Computed values

1. free-standing (111) slab of monoclinic (P21/c) HfO$_2$ with 6 cation layers, bare, doped with 2 Gd for Hf and 1 O vacancy per 49 Å² cell, dopants in the outermost cation layer: PBEsol on r²SCAN+rVV10 geometries (remark: the same calculation in r2SCAN+rVV10 missed its lab check) segregation energy referenced to dopants in the middle of the film (negative when segregation is favored) -1.042 eV per Gd
2. free-standing (111) slab of monoclinic (P21/c) ZrO$_2$ with 6 cation layers, bare, doped with 2 Gd for Zr and 1 O vacancy per 49 Å² cell, dopants in the outermost cation layer: r²SCAN on r²SCAN+rVV10 geometries (remark: the same calculation in r2SCAN+rVV10 missed its lab check) segregation energy referenced to dopants in the middle of the film (negative when segregation is favored) -0.942 eV per Gd
3. free-standing Hf$_{0.5}$Zr$_{0.5}$O$_2$ slab (parent phase: antipolar orthorhombic Pbca, orientation: (001), cation layers: 6), indexed on a 10.0 × 5.2 × 5.1 Å cell, Hf and Zr in alternate planes, bare, doped with 2 Gd for Hf and 1 O vacancy per 53 Å² cell, dopants in the outermost cation layer: PBEsol on r²SCAN+rVV10 geometries (remark: the same calculation in r2SCAN+rVV10 missed its lab check; includes a lasting rearrangement of the host; the doped film is only metastable with the dopants in the middle; includes a rearrangement of a face with the dopants in the middle) segregation energy referenced to dopants in the middle of the film (negative when segregation is favored) -0.637 eV per Gd